DFT results

IrCuGa6 intermetallic (P-6m2, No. 187)
functional: PBE
remark: doubtful: it includes the strain energy of another functional's geometry
formation energy from the elements: -0.03 eV atom⁻¹

TaW3S4Se4 (P3m1, No. 156)
functional: PBE+D3(BJ)
formation energy from the elements: -0.81 eV atom⁻¹

lead strontium hafnium oxide (PbSrHf2O6) (Fm-3m, No. 225)
functional: LDA
formation energy from the elements: -3.34 eV atom⁻¹

titanium bismuth sulfide (TiBi2S6) (Fdd2, No. 43)
functional: PBE
formation energy from the elements: -0.41 eV atom⁻¹

potassium tantalum niobium oxide (K2TaNbO6) (P4mm, No. 99)
functional: r2SCAN
formation energy from the elements: -2.89 eV atom⁻¹

NiAl (Amm2), started as Pm
functional: PBE
formation energy from the elements: -0.47 eV atom⁻¹
lab value: NiAl (Pm-3m): formation enthalpy = -117 kJ/mol, or -0.606 eV/atom

Ge3STe2 (I4/mmm)
functional: LDA
formation energy from the elements: -0.09 eV atom⁻¹

potassium vanadium fluoride (K2VF7) (Pmmn, No. 59)
functional: PBE+U
formation energy from the elements: -2.98 eV atom⁻¹

TaIrSi2 (Pmc21)
functional: PBEsol
formation energy from the elements: -0.35 eV atom⁻¹

Gd2SmPb3Ge2 (Cmcm)
functional: PBE+U
formation energy from the elements: -0.42 eV atom⁻¹

Mn2SSe (P4mm, No. 99)
functional: SevenNet-l3i5 (machine-learned potential)
remark: doubtful: it includes the strain energy of another functional's geometry
formation energy from the elements: -0.45 eV atom⁻¹

potassium lithium copper oxide (KLi2CuO2) (I4mm, No. 107)
functional: AM05
formation energy from the elements: -1.30 eV atom⁻¹

SiC (P-6m2, No. 187)
functional: PBEsol
formation energy from the elements: 0.96 eV atom⁻¹
lab value: SiC (β, cubic, F-43m): formation enthalpy = -65.3 kJ/mol (298 K)

RuFe5Pt2 (Cmmm)
functional: MACE-MPA-0 (machine-learned potential)
formation energy from the elements: -0.04 eV atom⁻¹

zirconium tungsten oxide (ZrWO5) (I4mm, No. 107)
functional: LDA
remark: doubtful: it includes the strain energy of another functional's geometry
formation energy from the elements: -2.85 eV atom⁻¹

Li2LaIn intermetallic (Fm-3m, No. 225)
functional: PBE
formation energy from the elements: -0.33 eV atom⁻¹